Formula  Symmetry  System  Method  Remark  Surface energy [J/m²]
Ca₂AsH (100) surface  P4/nmm, No. 129  10.9 Å thick film  PBEsol  -  0.68
W₆Mo (100) surface  Fmmm, No. 69  7.9 Å thick film  AM05  doubtful: it includes the strain energy of another functional's geometry  4.35
MoCo₅ (10-10) surface  P-62m, No. 189  11.3 Å thick film  HSE06  doubtful: it includes the strain energy of another functional's geometry  1.50
TiTaMo₃ (100) surface  Fmm2, No. 42  9.5 Å thick film  EAM (force field)  -  2.28
Co₃Cu (11-20) surface  R-3m, No. 166  7.4 Å thick film  r2SCAN+rVV10  doubtful: it includes the strain energy of another functional's geometry  2.75
HfTi3As2P2  P3m1  (11-20) surface, 5.3 Å film  PET-MAD-S 1.6 (machine-learned potential)  -  1.83
BaZnSn₂ (001) surface  Cmcm, No. 63  4.7 Å thick film  PET-MAD-S 1.6 (machine-learned potential)  -  0.61
IrRhIn₂ (110) surface  Fm-3m, No. 225  6.8 Å thick film  PBEsol  -  1.32
W₂Ga₂Al₇ (010) surface  C2/m, No. 12  4.1 Å thick film  HISS+SOC  doubtful: it includes the strain energy of another functional's geometry  1.64
Pb₃SnSSe₃ (010) surface  Cm, No. 8  4.2 Å thick film  r²SCAN  -  0.19
IrRh (110) surface  Pmmn, No. 59  4.4 Å thick film  LDA  doubtful: it includes the strain energy of another functional's geometry  2.99
ordered BaSe₀.₅Te₀.₅ (11-20) surface  R-3m, No. 166  19.0 Å thick film  HSEsol  doubtful: it includes the strain energy of another functional's geometry  0.60
La₄YIn₅ (110) surface  P4/mmm, No. 123  5.4 Å thick film  HSE06  doubtful: it includes the strain energy of another functional's geometry  0.82
Ca3Ni2Ga3  C2/m  (010) surface, 4.1 Å film  r²SCAN  -  0.96
Ru₂Ir₂Co (11-20) surface  R3m, No. 160  9.3 Å thick film  r²SCAN  doubtful  2.95
AgIn2Sn2  I4mm  (100) surface, 13.0 Å film  PBEsol  doubtful: the cell, or its vacuum, may be too small for this result  0.53